{"formula": "monoclinic Ag4Al2Ga", "sg": "Pm", "xc": "BEEF-vdW", "remark": "doubtful: it includes the strain energy of another functional's geometry", "formation energy referenced to the R3m phases of Ag4Al3 and Ag4Ga3 [meV atom⁻¹]": 5.751}
{"formula": "cubic TaMn2Si", "sg": "Fm-3m", "case": "Ge_Si center, 1 in 8", "xc": "PBEsol+DMFT", "largest screened d-shell local moment in the paramagnetic phase [Bohr magnetons]": 0.419, "max. instantaneous d moment [Bohr magnetons]": 1.855}
{"formula": "Mg2ScNi9", "sg": "R-3m", "case": "Cd substituting for Mg, 1 in 6", "xc": "LDA", "remark": "doubtful: it includes the strain energy of another functional's geometry", "energy of substitution [eV]": 0.61}
{"formula": "chalcopyrite copper thiogallate", "sg": "I-42d", "xc": "r2SCAN0", "calculated width of the largest electronic gap close to E_F [eV]": 3.243, "calculated E_LUMO − E_HOMO [eV]": 3.243, "observed": "band gap = 2.43 eV"}
{"formula": "tetragonal HfZr3NbN5", "sg": "I4mm", "case": "(110) slab, 4.5 Å film", "xc": "PBEsol", "density of states within about 0.2 eV of the Fermi energy [states/eV per atom]": 0.475}
{"formula": "ScTi3", "sg": "Pmmn", "xc": "PET-OMat-S (machine-learned potential)", "volume [Å³ per atom]": 18.9}
{"formula": "Ru3PtPd2Si3", "sg": "Pm", "case": "neutral Si-on-Pd antisite (3-fold site), 36-atom cell, from the pure elements", "xc": "r2SCAN", "remark": "doubtful: the cell, or its vacuum, may be too small for this result", "defect formation enthalpy ΔH_f [eV]": -0.14}
{"formula": "tetragonal TiVO4", "sg": "I41md", "case": "(110) slab, 11.4 Å film", "xc": "r2SCAN", "surface energy [J/m^2]": 0.72}
{"formula": "monoclinic PbTi3O7", "sg": "P21/m", "case": "Li_Pb center, 1 in 4", "xc": "r2SCAN", "remark": "doubtful", "total spin magnetic moment of the cell [Bohr magnetons]": 1}
{"formula": "LaPdGe2Si", "sg": "I4mm", "case": "(100) surface, 6.7 Å film", "xc": "rev-vdW-DF2", "workfunction [eV]": 4.12}
{"formula": "monoclinic SrZn2F6", "sg": "C2/m", "case": "Cu_i^0 center, 36-atom cell, from the pure elements", "xc": "PBEsol", "defect formation enthalpy ΔH_f [eV]": 3.77}
{"formula": "MgTi5", "sg": "P-6m2", "xc": "vdW-DF3-opt2", "density of states within about 0.4 eV of the Fermi energy [states/eV per atom]": 1.248}
{"formula": "tetragonal SrMg2SnSi", "sg": "I4mm", "case": "(100) slab, 4.6 Å film", "xc": "v2-sregTM", "workfunction [eV]": 3.16}
{"formula": "trigonal Ge3Si2C", "sg": "P3m1", "xc": "r2SCAN", "a-axis lattice constant [Å]": 3.717, "unit cell dimension c [Å]": 9.177}
{"formula": "hexagonal tungsten monocarbide", "sg": "P-6m2", "case": "Pb_W center, 1 in 18", "xc": "r2SCAN+SOC", "density of states within about 0.4 eV of the Fermi energy [states/eV per atom]": 0.185}
{"formula": "Mg4CuZn", "sg": "I422", "xc": "PET-MAD-S 1.6 (machine-learned potential)", "Hill-averaged shear modulus G_H [GPa]": 25.16, "Hill-averaged Young's modulus [GPa]": 65.11, "elastic constant C11 [GPa]": 69.69, "elastic constant C12 [GPa]": 52.27, "elastic constant C13 [GPa]": 34.27, "elastic constant C33 [GPa]": 93.23}
{"formula": "trigonal Co4Ag5Cu3", "sg": "P3m1", "xc": "HSE06", "remark": "doubtful", "formation enthalpy [eV per atom]": 0.09}
{"formula": "orthorhombic SnGe6Se3S2Te2", "sg": "Imm2", "xc": "r2SCAN", "remark": "doubtful: the cell and its end members may not have kept one structure", "formation energy referenced to the Imm2 phases of SnGe6Se5Te2 and SnGe6S5Te2 [meV atom⁻¹]": 1.712}
{"formula": "tetragonal Mg5Zn", "sg": "P4/mmm", "case": "(110) slab, 11.2 Å film", "xc": "r2SCAN-L", "density of states within about 0.2 eV of the Fermi energy [states/eV per atom]": 0.501}
{"formula": "tetragonal Au3Cu2Ge", "sg": "P4/mmm", "xc": "HISS", "density of states within about 0.4 eV of the Fermi energy [states/eV per atom]": 0.266}
{"formula": "tetragonal RhPt", "sg": "P4/nmm", "case": "(001) slab, 7.7 Å film", "xc": "PBEsol", "workfunction [eV]": 5.60}
{"formula": "orthorhombic KLi2As", "sg": "Pmmn", "case": "(100) slab, 8.9 Å film", "xc": "r2SCAN", "calculated bandgap [eV]": 1.27}
{"formula": "orthorhombic Pd3Bi", "sg": "Pmma", "case": "P_Bi center (site 2 of 2), 1 in 8", "xc": "r2SCAN", "energy of substitution [eV]": 0.39}
{"formula": "tetragonal BaLaMn2S5", "sg": "P4/mmm", "case": "V_S^0 center (site 1 of 2), 36-atom cell, from the pure elements", "xc": "PET-OMat-S (machine-learned potential)", "remark": "not the ground state", "defect formation enthalpy ΔH_f [eV]": 2.22}